HSE06+rVV10 on r²SCAN+rVV10 geometries predicts that one In atom on free-standing monolayer 1T-SnS2 with two S vacancies, one in each face and as close as they can be (remark: not checked against measurements) has a through-sheet diffusion barrier from where the atom lands of 1.44 eV and a permeation barrier across the sheet, referenced to the lowest-energy site of 1.38 eV.

HSE06+rVV10 on r²SCAN+rVV10 geometries predicts that lone palladium adatom on suspended monolayer 1H-WSe2 with a tungsten monovacancy (remark: not checked against measurements; leaving the opening costs more) has a through-layer migration barrier for an atom landing on the upper face, relative to its landing site of 0.04 eV and an E_a for penetration of the sheet from below, from the landing site of 0.04 eV.

HSE06+rVV10 on r²SCAN+rVV10 geometries predicts that lone Sn atom on a substrate-free pristine GaS single layer (remark: not checked against measurements; assumes that the spin changes freely) has a through-sheet diffusion barrier from where the atom lands of 1.95 eV.

HSE06+rVV10 on r²SCAN+rVV10 geometries gives one In atom on suspended single-layer 1T-HfSe2 with a closest-spaced pair of V_Se, one per face (remark: not checked against measurements; may not be converged; the empty opening is metastable) a through-sheet diffusion barrier from where the atom lands of 0.72 eV.

RPBE on r²SCAN+rVV10 geometries predicts that one W atom on free-standing graphene with a single C vacancy, at 2% biaxial tension (remark: not checked against measurements; leaving the opening costs more) has a through-sheet diffusion barrier from where the atom lands of 3.87 eV.

RPBE on r²SCAN+rVV10 geometries predicts that single Ga adatom on a free-standing pristine 1T-ZrS2 monolayer (remark: not checked against measurements; may not be converged) has a through-sheet diffusion barrier from where the atom lands of 4.13 eV.

rev-vdW-DF2 on r²SCAN+rVV10 geometries predicts that Ni single atom on pristine 1H-phase MoS2 monolayer, free-standing (remark: not checked against measurements) has a through-sheet diffusion barrier from where the atom lands of 3.55 eV.

RPBE on r²SCAN+rVV10 geometries predicts that lone Sc atom on substrate-free pristine single-layer graphene (remark: not checked against measurements; assumes that the spin changes freely) has a through-sheet diffusion barrier from where the atom lands of 6.65 eV.